Calculated properties

When polar orthorhombic (Pca21) ZrO2 with Sc on 18.8% of the cation sites and compensating vacancies on 4.69% of the O sites (stress-free, one quasi-random Zr26Sc6O61 cell, lowest unconstrained path found for polarization reversal in 32 formula units) is calculated with r2SCAN meta-GGA (remark: not checked against measurements; a more distorted form of the stress-free polar phase is lower), the polarisation switching barrier is 14.0 meV per formula unit.
We ran HSE06-D3(BJ) on r2SCAN+rVV10 geometries on a parallel bilayer of PtSe2 on ZrS2 midway between AbC AbC and AbC BcA stacking (sites lettered from the bottom, anions in capitals, strained to a common lattice) (remark: not checked against measurements; sensitive to the layer spacing, which this method didn't relax) and found that its relative energy with respect to AbC AbC stacking is 44.46 meV per unit cell.
When SiH2(NEt2)2 adsorbed on hydroxylated monoclinic ZrO2(-111), with 4.5 bridging OH per nm² (coverage 0.75 per nm², intact) is calculated with r2SCAN+rVV10 (remark: a bond of the surface opens), the surface distortion energy is 1.00 eV, the ΔE_def of the adsorbate is 1.70 eV, the interaction energy of the deformed adsorbate and surface is -4.50 eV and the adsorption energy contribution from nonlocal vdW correlation is -0.88 eV.
When CH3NH adspecies on the Al termination of Al3Ti(110) is calculated with rev-vdW-DF2, the minimum bond length from adsorbed-species nitrogen to surface aluminum is 1.99 angstrom, the C-H bond length of the adsorbed species is 1.10 angstrom, the C-N bond length of the adsorbed species is 1.49 angstrom and the N-H bond length of the adsorbed species is 1.03 angstrom.
We ran r2SCAN+rVV10 on m-phase ZrO2 (P21/c) containing yttrium at 12.5% and tantalum at 12.5% of all cations (stress-free, one quasi-random Zr24Y4Ta4O64 cell) and found that its effective number of nearest neighbors of Y is 6.7, its mean bond length around Y is 2.249 angstrom, its effective number of nearest neighbors of Zr is 6.7, its mean bond length around Zr is 2.143 angstrom, its effective number of nearest neighbors of Ta is 6.5 and its mean bond length around Ta is 2.044 angstrom.
When a 3-atom Al cluster on monolayer h-BN (lowest heaped or upright form) is calculated with r2SCAN+rVV10, the r_min(Al-Al) within the cluster is 2.49 angstrom, the d_min(N_surf) is 3.23 angstrom, the cluster charge by Bader (QTAIM) partitioning is 0.05 e, the net Hirshfeld spin moment of the cluster is 0.8 Bohr magnetons and the cluster–support adhesion energy, E_adh (gas-phase cluster fixed in the adsorbed geometry as reference, positive for binding) is 0.38 eV.
We ran r2SCAN meta-GGA on the SnS-type GeSe monolayer (at -2% strain along the armchair axis with the other axis held, in a form with the cell's two metals shifted opposite ways, on the polar form's lattice) (remark: not checked against measurements; the gap closes away from the polar form, so it's sensitive to the k-mesh) and found that its energy relative to the polar phase is 225.62 meV per 4-atom cell.
We ran rev-vdW-DF2 on Hf(MeCp)2Me(OMe) adsorbed on TiN(111), with a full layer of O in the places of the next N (coverage 0.68 per nm², intact) (remark: an idealized termination; a bond of the surface opens) and found that its min. d(O–Ti), adsorbate O to surface Ti is 1.95 angstrom.
When B_i diffusion in β-silicon carbide (path: the lowest for long-range travel, charge +3) is calculated with r2SCAN meta-GGA (remark: not checked against measurements), the migration barrier at a hydrostatic volumetric strain of -1.5% is 3.015 eV, the migration barrier at a hydrostatic volumetric strain of +1.5% is 2.830 eV, the diffusion barrier with -2% equibiaxial strain applied in the (001) plane (most favourable orientation) is 3.009 eV, the diffusion barrier with +2% equibiaxial strain applied in the (001) plane (most favourable orientation) is 2.675 eV, the E_m under [110] uniaxial stress at -1% strain (most favourable orientation) is 2.878 eV and the E_m under [110] uniaxial stress at +1% strain (most favourable orientation) is 2.757 eV.
When the gas-phase dissociation Mo(SiMe3)F5 → MoF5 + SiMe3 is calculated with B2GP-PLYP-D3(BJ)//ωB97X-D3(BJ) (remark: not checked against measurements; the neutral has a lower form), the dissociation energy at 0 K is 1.55 eV.
When one additional F atom incorporated in an amorphous TiSi matrix (in one cell, at the highest saddle of the easiest endless path, with nearby atoms Ti 2.10, Ti 2.12, Ti 2.19, Si 2.28 Å away, without zero-point energy) is calculated with PBEsol on rescaled r2SCAN geometries (remark: not checked against measurements; a most stable site has a host atom moved to another place, and a lower one may have been missed; for H in metallic glasses such barriers are mostly above the measured ones; a learned potential made the glass), the activation energy for diffusion is 1.84 eV.
We ran B3LYP-D4/C-PCM on aqueous Si(OH)F-Si on an edge of a ten-atom cage cut from silicon and capped with H, as on a (100) face (before any attack on the bond shown by the dash) and found that its Si(central)–Si(leaving) bond length is 2.345 angstrom.
When gaseous AlMe2Cl (name: chlorodimethylaluminium (DMAC)) is calculated with ωB97M-V//ωB97X-D3(BJ), the C 2p character of the orbital vacated on vertical ionization is 67 %, the Cl 3p character of the orbital vacated on vertical ionization is 18 %, the Al 3p character of the orbital vacated on vertical ionization is 4 %, the C 2s character of the orbital vacated on vertical ionization is 4 %, the H 1s character of the orbital vacated on vertical ionization is 4 % and the rms radius of the hole orbital for vertical ionization is 2.1 angstrom.
We ran HSE06 hybrid DFT on Ti_Al–C_N in wurtzite aluminum nitride (in its lowest form at each charge) (remark: not checked against measurements) and found that its relaxation volume in charge state +1 with the Fermi level at the valence band maximum is 5.8 Å^3, its relaxation volume of the defect with charge +1, electron chemical potential at the CBM is 12.7 Å^3, its formation energy shift per percent of tensile biaxial (001) strain, q = +1, at E_F = E_V is -112 meV/% and its formation energy strain slope, uniaxial tension ∥ [100], q = +1, E_F − E_VBM = 0 is -40 meV/%.
We ran PBEsol + a Boltzmann size-effect model on C40 tantalum disilicide (No. 180) (averaged over orientations, single crystal with fully diffuse surfaces) (remark: not checked against measurements; its bulk resistivity comes from a calculation that missed its lab check) and found that its film resistivity ρ at t = 5 nm, T = 295 K is 55.1 μΩ·cm, its film resistivity ρ at t = 10 nm, T = 295 K is 44.6 μΩ·cm, its film resistivity ρ at t = 20 nm, T = 295 K is 39.1 μΩ·cm and its film resistivity ρ at t = 50 nm, T = 295 K is 35.9 μΩ·cm.
When the isolated neutral Ag–Sn diatomic system (lowest electronic state found, head-on collision, by centre-of-mass energy) is calculated with scalar-relativistic r2SCAN (remark: not checked against measurements), the r_min at 1000 eV is 0.716 angstrom and the r_min at 3000 eV is 0.518 angstrom.
When one H2O molecule in a-SiO2 (at one cell's lowest site, centred 2.82 Å from the nearest atom of the undisturbed glass, closest contact H to O 2.39 Å) is calculated with rev-vdW-DF2 on r2SCAN+rVV10 geometries (remark: not checked against measurements; a learned potential made the glass), the insertion energy (from the gas phase, negative when bound) is -0.43 eV.
We ran RPBE//rev-vdW-DF2 on the splitting of surface-bound BF into adsorbed boron and fluorine atoms on Ru(0001) (remark: not checked against measurements) and found that its reaction energy at infinite separation of the adsorbed species is 1.51 eV.
When an antiparallel bilayer of SnSe2 on HfSe2 in AbC CbA stacking (sites lettered from the bottom, anions in capitals, strained to a common lattice) is calculated with HSE06-D3(BJ) on r2SCAN+rVV10 geometries (remark: not checked against measurements), the electrostatic potential difference (vacuum above minus vacuum below) is 35.2 mV.
When an extra Ca atom in amorphous Si4O5N2 (charge +1, Fermi level at mid-gap, mean over cells' lowest sites) is calculated with PBEsol on r2SCAN geometries (remark: not checked against measurements; a learned potential made the glass), the E_sol (ref. bulk Ca) is -1.47 eV and the E_sol vs. isolated Ca atom is -3.58 eV.
When ZnO (P63mc) with Ga on 2.08% of the Zn sites (8.8×10²⁰ cm⁻³) (periodic array of neutral dopants, at the undoped r2SCAN lattice, no spin-orbit coupling) is calculated with TASK on r2SCAN geometries (remark: not checked against measurements), the free-electron count per dopant is 1.
When AlHI2 adsorbed on Al-terminated Al3Ta(110) is calculated with detailed balance with unit sticking on r2SCAN+rVV10//rev-vdW-DF2 (remark: the same calculation in rev-vdW-DF2 missed its lab check on binding energies), the lg(k_des/s⁻¹) at T = 200 °C is -10.7, the lg(k_des/s⁻¹) at T = 300 °C is -5.8 and the lg(k_des/s⁻¹) at T = 400 °C is -2.4.
When SiHMe3 adsorbed on bare bixbyite In2O3(111) (coverage 0.56 per nm², intact) is calculated with r2SCAN+rVV10 (remark: at best metastable, as a reacted form is lower in r2SCAN+rVV10), the surface distortion energy is 0.04 eV, the ΔE_def of the adsorbate is 0.05 eV, the interaction energy of the deformed adsorbate and surface is -0.92 eV and the adsorption energy contribution from nonlocal vdW correlation is -0.36 eV.
When interstitial F in a-InGaZnO4 at a reduced density of 5.24 g/cm³ (at a site where it rests at charge -1 as a fluoride ion, with F bonded to Zn at 1.96 Å, In at 2.17 Å, Fermi level at the conduction band minimum, against ½F2) is calculated with HSE06 (relaxed in HSE06) (remark: a learned potential made the glass; not checked against measurements; one site in one model), the E_f (q = -1) is -3.34 eV.
We ran r2SCAN+rVV10 on atomic O adsorbed on Ir(111), with a quarter layer of O in fcc hollows (2×2) (coverage 0.98 per nm²) and found that its surface distortion energy is 0.18 eV, its interaction energy of the deformed adsorbate and surface is -4.69 eV, its adsorption energy contribution from nonlocal vdW correlation is -0.13 eV, its zero-point energy change upon adsorption (ΔZPE) is 0.08 eV and its ω_max of the adsorbate (harmonic) is 533 cm-1.
We ran LAK on r2SCAN geometries on an In atom (neighbours O at 2.06, 2.07, 2.08 and 2.09 Å; H at 1.96 Å; nearest metal Zn at 2.85 Å; 1.96 Å from the defect) at interstitial H (charge 0; as H on metal; nearest metals Zn at 1.7 Å, In at 2.0 Å, Zn at 2.3 Å, In at 2.8 Å and In at 2.9 Å) in amorphous In-Zn-O with In:Zn = 1:2 (remark: a learned potential made the glass; the structure isn't a minimum in HSE06; the isotropic part lacks core polarization; this form is never the stable one in HSE06) and found that its isotropic hyperfine constant A_iso of ¹¹⁵In is -183 MHz, its ¹¹⁵In hyperfine coupling tensor principal component (smallest in magnitude) is -152 MHz, its ¹¹⁵In hyperfine coupling tensor principal component (intermediate in magnitude) is -192 MHz and its largest-magnitude eigenvalue of the In-115 hyperfine matrix is -204 MHz.
We ran r2SCAN+rVV10 on the reaction In* + 3 F* + 2 C2H6(g) → In vacancy + InF(C2H5)2(g) + 2 HF(g) at a top In atom (originally bonded to 6 F) on (01-12) InF3 (1.17 nm² cell) (remark: this method missed its lab check on which materials etch) and found that its overall reaction energy per atom removed is 6.52 eV.
When the reaction O-H* + Hf(OiPr)4 → O-Hf(OiPr)3* + iPrOH (Hf(OiPr)4 = tetraisopropoxohafnium) on β-Si3N4(0001) slab carrying 6.0 OH and 6.0 NH surface groups per nm² (1.50 nm² cell, gas at 10 Pa) is calculated with transition-state theory on r2SCAN+rVV10 (remark: this method missed its lab check on sticking probabilities; the slab has a lower form), the activation energy for reaction out of the adsorbed state from the Arrhenius equation at 250 °C is 0.32 eV, the log10(A / s⁻¹) for the reaction from the adsorbed state at 250 °C is 12.7, the log k (base 10, k in s⁻¹) for the surface reaction from the adsorbed state at 250 °C is 9.7, the lg(k_rev/s⁻¹), T = 250 °C is 10.3 and the log10 of the reaction probability at 250 °C is 0.0.
When the WSe2(1L)/Ga2Se3(1L) stack (polar Ga2Se3, α-In2Se3 prototype) (2×2 on √3×√3 cells, rotated by 30°, the polar layer strained to fit, the polar layer's dipole towards WSe2, which lies on its fourfold side) is calculated with HSE06 on r2SCAN+rVV10 geometries (remark: not checked against measurements), the valence band maximum relative to the vacuum above (at 0.50 of the way from Γ to K in the supercell's folded zone) is -5.419 eV, the fraction of the VBM probability density in layer 1 from the bottom is 100 %, the fraction of the VBM probability density in layer 2 from the bottom is 0.00 %, the vacuum-aligned CBM (top-surface vacuum, supercell Γ) is -3.552 eV, the share of the CBM partial charge density in layer 1 from the bottom is 96 % and the share of the CBM partial charge density in layer 2 from the bottom is 4 %.
We ran r2SCAN+rVV10//rev-vdW-DF2 on Al(C2H5)Cl* → Al(C2H5)* + Cl* on Al/Co-terminated CoAl(110) (remark: this method puts whole depositions too far uphill; the slab's lower magnetic state isn't used) and found that its reaction energy at infinite separation of the adsorbed species is -0.30 eV.
When Sc substituting for Ag at an intrinsic stacking fault (ISF) on (111) in elemental silver (No. 225) (relative to its site in the bulk) is calculated with PBEsol on rescaled r2SCAN geometries (VASP) (remark: not checked against measurements), the E_site at d = 1.2 Å from the fault center (hexagonal layer) is 0.006 eV and the relative energy of the site with local cubic stacking at a distance of 3.6 Å from the middle of the fault is -0.001 eV.
When SiHCl3 adspecies on the Si termination of CoSi2(111) is calculated with detailed balance with unit sticking on optB88-vdW//rev-vdW-DF2 (remark: the same calculation in rev-vdW-DF2 missed its lab check on binding energies), the lg(k_des/s⁻¹) at T = 200 °C is 11.2, the lg(k_des/s⁻¹) at T = 300 °C is 11.9 and the lg(k_des/s⁻¹) at T = 400 °C is 12.4.